Formula & Space group & Case & Functional & Workfunction [eV] \\
\hline
Y$_{4}$Ga$_{2}$O (yttrium gallium oxide) & I4/mmm, No. 139 & (100)-oriented surface, film thickness 6.7 Å & r²SCAN+D3(BJ) & 2.85 \\
LiCaSn & P-6m2 & (11-20) surface, 4.9 Å film & PBEsol & 3.05 \\
Pt-Pd-Ni compound Pt$_{2}$PdNi$_{6}$ & P4$_{2}$/mnm, No. 136 & (100)-oriented surface, film thickness 3.8 Å & PBEsol+SOC & 4.82 \\
Ir$_{3}$Si (iridium silicide) & - & (101) slab, thickness ≈ 11 Å, Rh substituted for the outermost Ir & PBEsol & 5.01 \\